Relaxed structures from a DFT study of B on Si's site next to P on Si's site in HfSiO4 (I41/amd)

They can include metastable forms, forms that only their symmetry keeps from distorting, and reference structures, such as a clean host or a free molecule. Many lattices were held, and may come from another functional. Learned potentials proposed many of the starting structures, and made any amorphous part.

A supercell with the defect (1 B, 30 Hf, 120 O, 1 P and 28 Si atoms, charge -1, net moment 1 μB), relaxed in HSE06:
180
Lattice="9.8718 3.2906 8.9562 3.2906 -9.8718 -8.9562 -3.2906 9.8718 -8.9562" pbc="T T T"
O -0.004 0.431 -16.746
Si 0.001 1.646 -15.668
O 1.214 -1.655 -15.261
O 1.222 1.634 -14.595
Hf 3.301 1.635 -14.183
O 3.323 -0.453 -13.8
O 0.011 3.713 -13.115
Si 3.335 -1.654 -12.695
Hf 0.003 1.638 -12.686
O 2.072 -4.948 -12.276
O 2.088 1.627 -12.282
O 4.516 1.627 -12.272
O 2.109 -1.645 -11.613
O 4.551 -1.624 -11.617
Si 3.294 -4.939 -11.204
Si 3.298 1.635 -11.197
Hf -0.082 4.931 -11.246
O 0.01 0.416 -10.777
O 6.591 0.453 -10.753
O -0.006 2.844 -10.794
O 6.579 2.879 -10.77
O 3.298 -6.15 -10.119
O 3.301 -3.721 -10.13
O 3.296 0.428 -10.109
O 3.292 2.852 -10.12
Hf 3.287 -8.224 -9.694
Hf 3.327 -1.648 -9.713
Si 0 1.636 -9.703
Si 6.58 1.67 -9.684
Hf 3.274 4.928 -9.717
O 1.226 -1.678 -9.278
O 5.387 -1.639 -9.29
O -1.222 4.913 -9.341
O 1.207 4.93 -9.294
O 5.369 4.946 -9.285
O 5.369 -4.912 -8.641
O 1.215 1.64 -8.624
O 5.365 1.667 -8.608
O 7.794 1.679 -8.605
O -1.22 8.227 -8.632
Hf 3.269 -4.934 -8.217
Si 6.606 -1.629 -8.224
Hf 3.288 1.642 -8.208
Si -0.02 4.91 -8.237
Si 6.571 4.969 -8.184
O 3.299 -7.012 -7.794
O 3.302 -2.86 -7.802
O 3.293 -0.431 -7.797
O 3.289 3.708 -7.793
O 3.345 6.116 -7.846
O -0.06 6.123 -7.154
O 6.606 -2.846 -7.14
O 6.605 -0.415 -7.139
O -0.019 3.7 -7.146
O 6.575 3.751 -7.112
O 6.559 6.178 -7.079
Hf 6.576 -4.929 -6.731
Si 3.294 -1.647 -6.721
Hf -0.004 1.612 -6.711
Hf 6.584 1.679 -6.702
Si 3.294 4.938 -6.731
Hf -0.009 8.196 -6.747
O 2.063 7.916 -6.446
O 2.072 -4.937 -6.307
O 4.502 -4.94 -6.318
O 2.076 1.645 -6.305
O 8.66 1.647 -6.291
O 4.505 1.653 -6.299
O 4.368 8.296 -6.223
O 2.068 4.938 -5.662
O 2.085 -1.658 -5.631
O 4.514 -1.635 -5.647
O 8.663 -1.641 -5.643
O 4.491 4.963 -5.625
O 8.662 4.951 -5.625
Si 3.287 -4.94 -5.233
Hf 6.592 -1.633 -5.238
Si 9.879 1.64 -5.217
Si 3.288 1.657 -5.225
Hf -0.016 4.922 -5.244
Hf 6.581 5.023 -5.18
P 3.122 8.373 -5.225
O 6.579 -6.154 -4.817
O 6.572 -3.721 -4.823
O 0.001 0.41 -4.808
O 6.588 0.449 -4.812
O -0.006 2.845 -4.814
O 6.586 2.886 -4.804
O -0.002 6.995 -4.816
O 6.575 7.085 -4.71
O 3.303 -3.72 -4.163
O 3.231 7.123 -4.228
O 9.863 -3.719 -4.138
O 3.292 0.445 -4.144
O 9.883 0.428 -4.131
O 3.284 2.879 -4.149
O 9.886 2.855 -4.138
O 3.576 9.46 -4.034
Hf 3.281 4.961 -3.765
Si 6.561 -4.936 -3.737
Hf 3.292 -1.644 -3.744
Hf 9.868 -1.647 -3.725
Si -0.006 1.627 -3.732
Si 6.592 1.666 -3.729
B 6.588 8.218 -3.713
O 1.224 -1.636 -3.311
O 5.365 -1.636 -3.33
O 7.791 -1.642 -3.333
O 1.212 4.936 -3.338
O 5.358 4.938 -3.316
O 7.797 4.922 -3.31
O 7.742 8.222 -2.751
O 5.345 -4.939 -2.661
O 7.781 -4.936 -2.655
O 1.21 1.646 -2.651
O 5.372 1.652 -2.653
O 5.473 8.178 -2.711
O 7.806 1.65 -2.643
Si 6.578 -1.641 -2.251
Hf 3.416 8.257 -2.266
Hf 9.861 -4.919 -2.224
Hf 9.892 1.63 -2.224
Hf 3.291 1.657 -2.244
Si 6.577 4.926 -2.237
O 3.269 -2.86 -1.851
O 3.306 6.161 -1.88
O 9.844 -2.851 -1.805
O 3.277 -0.425 -1.843
O 9.853 -0.44 -1.805
O 3.28 3.736 -1.843
O 6.579 -2.861 -1.178
O 6.583 -0.431 -1.169
O 6.576 3.706 -1.16
O 6.579 10.32 -1.155
O 6.592 6.121 -1.147
Hf 6.595 8.217 -0.879
Si 3.274 -1.646 -0.772
Si 3.289 4.958 -0.771
Si 9.855 -1.645 -0.699
Hf 6.588 1.638 -0.739
O 4.529 8.232 -0.362
O 11.082 -4.898 -0.308
O 2.079 1.648 -0.333
O 4.504 1.649 -0.347
O 8.668 1.616 -0.309
O 4.493 -1.643 0.291
O 11.094 -1.644 0.339
O 4.5 4.946 0.317
O 8.659 4.912 0.336
O 8.645 -1.647 0.394
Hf 6.57 -1.677 0.727
Si 3.298 1.641 0.742
Hf 6.581 4.94 0.746
Si 9.887 1.615 0.772
Hf 6.577 11.502 0.752
O 6.553 0.412 1.165
O 6.579 2.844 1.167
O 6.585 6.998 1.155
O 6.587 9.445 1.154
O 3.313 0.422 1.818
O 9.89 2.839 1.834
O 3.302 2.855 1.825
O 9.875 0.411 1.88
Si 6.589 1.626 2.248
Si 6.582 8.222 2.216
Hf 9.843 -1.637 2.423
O 5.361 4.933 2.651
O 7.79 4.929 2.656
O 5.385 1.622 3.344
O 7.807 1.647 3.325
O 7.787 8.216 3.319
Si 6.575 4.937 3.734
Hf 9.875 1.562 3.782
O 9.866 -0.504 4.263
O 6.578 3.73 4.82
Hf 6.606 1.66 5.246
O 8.668 1.692 5.655
O 8.652 4.935 6.314
Si 9.884 1.658 6.727
O 9.882 2.87 7.808
